DFT results

We ran PBEsol on HSE06 geometries on the Ca_{Ga}–V_{N} pair in α-GaN (charge +1, spin 1/2, about Cs symmetry, nucleus: Ga with 4 N at 1.92 to 1.98 Å, 3.02 Å from the atom with the most spin, mean of 2 alike) and found that its quadrupole coupling eQVzz/h of ⁶⁹Ga is 12.0 MHz and its net spin on the atom (in its Voronoi cell) is 0.005 electrons.